1. Ta5Au (100) surface in Cmmm, 5.1 Å slab: GGA-PBEsol surface formation energy 2.84 J m⁻²
2. Ga2Si2O7 (110) surface in C2/m, 14.5 Å slab: HISS CBM depth below vacuum 3.71 eV
3. HfPd2Ag (110) surface in P4/mmm, 7.2 Å slab: LDA calculated band gap 0.00 eV
4. K2P2O5F2 in C2/c, Na substituting for K, 1 in 8: PET-MAD-S 1.6+D3(BJ) (machine-learned potential) substitution energy 0.43 eV
5. Pd12Au3Bi in P4/mmm, neutral Au-site vacancy (site 2 of 2), 32-atom supercell: rev-vdW-DF2 average DOS within approximately ±0.4 eV of the Fermi level 1.118 states/eV per atom
6. Ti3TaN in Pm-3m, S-for-N substitution, 1 out of 8: AM05 average DOS within approximately ±0.4 eV of the Fermi level 0.695 states/eV per atom
7. Ti2Rh3 (001) surface in I4/mmm, 7.5 Å slab: r2SCAN+rVV10 (remark: doubtful: it includes the strain energy of another functional's geometry) surface formation energy 2.06 J m⁻²
8. La3RhPt2In3 (10-10) surface in P-62m, 6.6 Å slab: r2SCAN+SOC (remark: doubtful: it includes the strain energy of another functional's geometry) surface formation energy 1.18 J m⁻²
9. SnPbGe5Se5Te2 in Imm2: PET-MAD-S 1.6 (machine-learned potential) average volume per atom 26.6 Å³/atom
10. SrBeAsH (11-20) surface in P3m1, 5.9 Å slab: GGA-PBEsol surface formation energy 0.93 J m⁻²
11. Zr4GeC2S (11-20) surface in P-6m2, 8.4 Å slab: r²SCAN average DOS within approximately ±0.2 eV of the Fermi level 0.468 states/eV per atom
12. InSbSe3, neutral Sb-site vacancy in a sheet, 20-atom supercell: LDA (remark: doubtful) work function 5.82 eV
13. MgZn2SSe2 in Cm, As-for-Se substitution (site 3 of 4), 1 out of 8: GGA-PBEsol (remark: doubtful: it relaxed to a cell whose proportions differ from the given one's by over 8%) calculated largest eigenvalue gap in the neighborhood of the Fermi level 1.293 eV, calculated occupied-unoccupied gap 0.000 eV
14. wurtz-stannite MgCu2SiS4: HSE calculated largest eigenvalue gap in the neighborhood of the Fermi level 3.121 eV, calculated occupied-unoccupied gap 3.121 eV [experimental value: band gap = 3.2 eV (orthorhombic)]
15. NiCu4Al2 in R3m, Pd-for-Cu substitution (site 1 of 4), 25% Pd substitution: HSE average DOS within approximately ±0.4 eV of the Fermi level 0.286 states/eV per atom
16. NiGaSn in F-43m, neutral Ni vacancy, 24-atom cell: HSE average DOS within approximately ±0.4 eV of the Fermi level 0.291 states/eV per atom
17. Pd5AuIn4 in P4/mmm, neutral antisite Pd on the Au sublattice, 40-atom supercell: r2SCAN+D3(BJ)+SOC average DOS within approximately ±0.4 eV of the Fermi level 0.322 states/eV per atom
18. Y3RhGa3Sn2, film, in (10-10) orientation,, thickness t ≈ 12 Å (ordered-cell indices), Ge substitution at the outermost Sn sites: optB86b-vdW work function 3.34 eV
19. NbW, film, in (111) orientation,, ~7 Å thick, outermost Nb replaced by Mo: r²SCAN average DOS within approximately ±0.2 eV of the Fermi level 0.811 states/eV per atom
20. RbSb2Se4 in P-1: GGA-PBEsol calculated largest eigenvalue gap in the neighborhood of the Fermi level 0.889 eV, calculated occupied-unoccupied gap 0.889 eV
21. Sr2P2O7 (distrontium diphosphate) in C2/m, Sn-for-P substitution, 16.7% Sn substitution: OFR2 calculated largest eigenvalue gap in the neighborhood of the Fermi level 3.516 eV, calculated occupied-unoccupied gap 0.368 eV
22. Fe4CoPd2Ni in P4/mmm, neutral interstitial N atom, 32-atom supercell: r²SCAN largest displacement magnitude among host-lattice atoms 0.253 angstrom
23. NpAl2 in Fd-3m, Sr-for-Np substitution, 12.5% Sr substitution: GGA-PBEsol average DOS within approximately ±0.4 eV of the Fermi level 1.780 states/eV per atom, spin polarization P close to the Fermi level 68.52 %, net μ_spin per cell 29.94 μB, max. atomic spin moment ms 3.728 μB
24. BaSr5O6 in C2/m: HSE average volume per atom 17.9 Å³/atom